{"formula": "Ca2Pt4GaSi3", "sg": "C222", "case": "As substituting for Si (5-fold site), 1 in 9", "xc": "optPBE-vdW", "remark": "doubtful: it includes the strain energy of another functional's geometry", "substitution energy [eV]": 0.50}
{"formula": "Ca3MgSr", "sg": "Pm-3m", "case": "In incorporated on the Mg sublattice, sublattice concentration 1/6", "xc": "r2SCAN meta-GGA", "substitution energy [eV]": -1.30}
{"formula": "Ge7Sn", "sg": "R3", "case": "In incorporated on the Ge sublattice (site 1 of 3), sublattice concentration 1/28", "xc": "DFT-LDA", "substitution energy [eV]": 0.30}
{"formula": "cinnabar-type mercury(II) selenide", "sg": "P3_221", "case": "B incorporated on the Hg sublattice, sublattice concentration 1/12", "xc": "PET-OMat-S (machine-learned potential)", "substitution energy [eV]": 1.12}